DFT results

| Crystal | Symmetry | System | Theory | Remark | Result |
|---|---|---|---|---|---|
| Sn2CdBeAs4 | I-4, #82 | point defect V_As | r²SCAN+rVV10 with HSE06 band edges | further charges may be stable | no. of unpaired e⁻ (charge 0) 1; no. of unpaired e⁻ (charge -1) 0.00 |
| CdY2Ge2 | P4/mbm, #127 | neutral point defect V_Cd, Cd-rich | DFT-r2SCAN | - | formation energy 1.19 eV |
| Cs4Mg3H10 | Cmce | H vacancy, site 8f at 0 0.26 0.35 | r²SCAN with HSE06 band edges | - | E_ZPL (hole capture, initial charge 0) 2.73 eV; Franck-Condon shift dFC for capture of a hole by a center of charge 0 0.82 eV; mean energy of the phonons coupled to hole capture by a centre of charge 0 89 meV; classical hole capture barrier (q = 0) 1.13 eV; PL peak position for radiative hole capture by the 0 charge state 1.92 eV; emission FWHM at room temperature for hole capture in charge state 0 0.66 eV |
| ZnO | - | In_Zn–S_O complex | DFT-HSE06 | the host may rearrange around S_O(+2) | association energy for Fermi energy at the valence band edge (energy cost of separating the pair) -0.27 eV |
| GaNiAg2F7(0 0 1) slab | Imma, #74 | top layer F, then 2 F, from the bulk band edges | DFT-HSE06 | - | electron affinity χ 4.26 eV |
| Al2ZnGeN4(1 1 0) slab | I-42m, #121 | top layer ZnGeN2, then N, from the bulk band edges | DFT-r2SCAN | - | electron affinity χ 3.08 eV |
| Al2O3 | C2/m, #12 | migration of the Li interstitial, θ-phase, +1 charge state | DFT-r2SCAN | - | migration barrier along [0 1 0] 0.38 eV; diffusion barrier in the (2 0 -1) plane (upper limit) 1.32 eV; upper bound for the barrier height of long-range 3-D migration 1.85 eV |
| Fe3Si | Fm-3m, #225 | neutral point defect V_Si, Si-rich | DFT-r2SCAN | ends as Fe on Si's site beside a vacancy of Fe | E_f (unrelaxed) 3.33 eV; change in total magnetic moment 3 μB |
| FeTe | Cmme, #67 | - | r²SCAN+rVV10 | - | exfoliation energy 20.8 meV/Å²; E_exf per atom 84 meV atom⁻¹; IE (monolayer) 4.60 eV; electron affinity EEA of the free-standing monolayer 3.99 eV |
| CdGeN2 | I-42d, #122 | point defect H_i, in the growth that favours it most | r²SCAN with HSE06 band edges | - | formation energy at the VBM for charge state +1 -0.63 eV; formation energy at the VBM for charge state 0 1.38 eV |
| VTiF6(1 0 0) slab | Fm-3m, #225 | top layer F, then TiVF4 | r²SCAN+U | - | outward displacement of the outermost F atoms relative to the slab centre -0.01 Å |
| anosovite-type Ta3N5 | - | point defect H_i | r²SCAN with HSE06 band edges | - | (+/0) charge transition level above the VBM 2.23 eV; (+/0) charge transition level below the CBM 0.00 eV |
| PdNa2F4(1 0 0) slab | P21/c, #14 | top layer Na, then 2 F | DFT-r2SCAN | - | direction-averaged surface stress (tensile positive) -0.1 N/m |
| V3CaO7(2 0 1) slab | Pnma, #62 | top layer O (out of VO), then O, CaO2, CaVO2, V (out of VO) and 2 O, from the bulk band edges | r²SCAN+U | - | electron affinity χ 3.30 eV |
| MgV4O10·4H2O(0 1 0) slab | P-1, #2 | top layer O, then O and H | r²SCAN+U | - | outward displacement of the outermost O atoms relative to the slab centre -0.01 Å |
| ferroelectric Nb2Bi2SrO9(1 1 0) slab | - | top layer O, then Bi, O and NbO, from the bulk band edges | DFT-HSE06 | - | electron affinity χ 3.72 eV |
| antifluorite Li2Se(3 3 1) slab | - | top layer Li, then Se | DFT-r2SCAN | - | surface energy per unit area 0.45 J m⁻² |
| Bi2Se2S | R-3m | - | r²SCAN+rVV10 | - | closest Bi–Se contact distance 2.84 Å; closest Bi–S contact distance 2.99 Å |
| Fe7Co | Immm | (011) surface, ending in half a plane of Fe over Fe, Fe, Fe and Co | DFT-r2SCAN | - | workfunction 4.36 eV |
| FeV2Ge(0 0 1) slab | Ama2, #40 | top layer Ge, then V and, on the other side, top layer Fe, then V | DFT-r2SCAN | - | averaged surface energy E_surf 2.25 J m⁻²; directionally averaged mean tensile surface stress f 2.0 N/m |
| Ta3LaO9 | C2/m, #12 | point defect V_O, site 4i at 0.32 0 0.0 | DD-RSH-CAM | further charges may be stable | (2+/+) charge transition level above the VBM 4.93 eV; (2+/+) charge transition level below the CBM 0.00 eV; (+/0) charge transition level above the VBM 4.93 eV; (+/0) charge transition level below the CBM 0.00 eV |
| Na2Ba2UO2S4 | P-1 | K on Ba's site | r²SCAN with HSE06 band edges | further charges may be stable | zero-phonon line for electron capture in charge state 0 1.84 eV; reorganisation energy λ for electron capture by a centre of charge 0 0.67 eV; ⟨ħω⟩ (e⁻ capture, initial q = 0) 29 meV; Huang–Rhys factor S (lower bound, electron capture, q = 0) 23.4; classical barrier for nonradiative electron capture in the 0 charge state 0.50 eV; free-to-bound emission peak (radiative electron capture, initial q = 0) 1.17 eV |
| Sr2Bi2O2Se3 | C2/m | Eu on Bi's site | r²SCAN with HSE06 band edges | - | spectral width of the emission at room temperature (e⁻ capture, initial q = 0) 0.31 eV |
| GaN | - | B_Ga–V_Ga complex | DFT-HSE06 | B_Ga–v_Ga can rearrange into a lower defect | association energy for Fermi energy at mid-gap (energy cost of separating the pair) 0.49 eV; association energy for Fermi energy at the conduction band edge (energy cost of separating the pair) 0.40 eV; association energy for neutral pair from neutral constituents (energy cost of separating the pair) 0.46 eV |